DFT results

When rhombohedral Sn4AgCo2 [#166] is calculated with DFT (r2SCAN), the formation energy is 0.1 eV per atom.
We ran DFT (r2SCAN) on Al_P (q = 0) in trigonal Al2InPSb2 [#156] (54-atom cell) and found that its average outward displacement of the defect's nearest neighbors is 0.037 Å and its maximum host-atom displacement is 0.138 Å.
We ran DFT-PBEsol on Zr_Co (site 1 of 2) in C14 Co2Ta [#194] (1 in 24) and found that its energy of substitution is 1.0 eV.
When Ni_Si (next to 3 Hf and 6 Pt) in monoclinic Pt4Hf3Si4 [#12] (1 in 12) is calculated with hybrid DFT (HSE06), the energy of substitution is 1.6 eV.
We ran hybrid DFT (HSE06) on monoclinic MoNbAs4 [#10] and found that its V/N is 17 A^3/atom.
When Sn substituting for Ge (next to 3 S) in Ge5SSe3Te [R3m] (1 in 20) is calculated with r2SCAN+rVV10, the energy of substitution is -0.5 eV.
We ran DFT-PBEsol on Cd_In in tetragonal InHfMg2 [#123] (1 in 8) and found that its density of electronic states g(E) within roughly 0.4 eV on either side of the Fermi level is 0.471 states/eV per atom.
When Pt_Sc in zircon-type scandium vanadate [#141] (1 in 6) is calculated with DFT-PBEsol, the energy of substitution is 10.6 eV.
We ran HSE03 on the (10-11) facet of rhombohedral HfSc4N4 [#166] (5.5 Å film) (remark: doubtful: it includes the strain energy of another functional's geometry) and found that its surface energy σ is 2.4 J m⁻².
We ran PBEsol+DMFT on the (11-20) facet of hexagonal InNi2CoSb [#187] (4.1 Å film) and found that its calculated band gap Eg is 0.0 eV.
When Rh_Si in ilmenite-type zinc metasilicate [#148] (1 in 8) is calculated with BLYP (remark: doubtful: it includes the strain energy of another functional's geometry), the energy of substitution is 6.0 eV.
We ran DFT-PBEsol on the (001) facet of orthorhombic IrRu [#51] (14.1 Å film) and found that its density of electronic states g(E) within roughly 0.2 eV on either side of the Fermi level is 1.029 states/eV per atom.